Calculated properties

HSE06 on r²SCAN+rVV10 geometries predicts that a Pca2_1 Hf₀.₅Zr₀.₅O₂ (011) slab in vacuum (6 cation layers) (spontaneous polarization along c, Hf/Zr/Hf/Zr plane sequence, 3 H₂O/37 Å² adsorbed on each face, 1 H⁺/37 Å² shifted from the + face to the − face) (remark: not checked against measurements; some molecules are loosely bound and turn easily; sensitive to the arrangement of H; the k-mesh can miss a band edge) has an ionization potential of the positively poled surface of 7.29 eV, an ionisation energy at the polarisation's negative face of 7.52 eV, an E_vac − E_CBM at the positive polar face of 1.41 eV, an EA of the negatively polarized surface of 1.64 eV and a calculated VBM–CBM gap (counting any surface states) of 5.88 eV.